When the band of the C-H stretch of CH bonded to two C and Hf (5 modes per cell) at the reacting site after the step O-H* + HfCp(NMe2)3 → O-Hf(C5H5)(NMe2)2* + HNMe2 on α-cristobalite SiO2(101) with 4.9 single silanols per nm² (1.6 nm² cell) is calculated with r2SCAN+rVV10 (remark: the product may have lower forms), the d_avg of the bonds involved in the stretching mode is 1.081 angstrom and the longitudinal interatomic force constant (Cartesian IFC) of the bond is 33.6 eV/Å².

We ran GGA-PBEsol on the band of the N-C stretch of CH2 bonded to C and N (mixed with the N-C stretch of CH3 bonded to N; skeletal bend at Si bonded to N and three Si; one mode per cell) at the reacting site after the step Si-H* + Hf(NEtMe)4 → Si-NEtMe* + HfH(NEtMe)3 on dimerized Si(100) slab (2×1 reconstruction, one terminal H per dimer atom) (lateral cell size 1.2 nm²) (remark: the product may have lower forms) and found that its d_avg of the bonds involved in the stretching mode is 1.455 angstrom.